An O atom (bonded to 1 In, 2 Ga and 1 Zn; 3.99 Å from the defect) at interstitial H (charge +1; as a hydroxyl; nearest metals Zn at 2.2 Å, Zn at 2.4 Å, In at 2.6 Å, Zn at 2.6 Å and Ga at 2.9 Å) in a-In–Ga–Zn–O with cation ratio In:Ga:Zn = 1:3:2 was studied in r2SCAN (remark: such values missed their lab check; a learned potential made the glass; the sign means little, as η is near 1), where its NQCC C_Q for ¹⁷O equals -2.06 MHz and its ηQ equals 0.94.